| formula | symmetry | functional | remark | energy of mixing from In4As3Sb and In4N3Sb in the Pmm2 structure [meV/atom] |
|---|---|---|---|---|
| AsIn₄N₂Sb | Pmm2, #25 | PBEsol+D3(BJ) | doubtful: it includes the strain energy of another functional's geometry | 130.2 |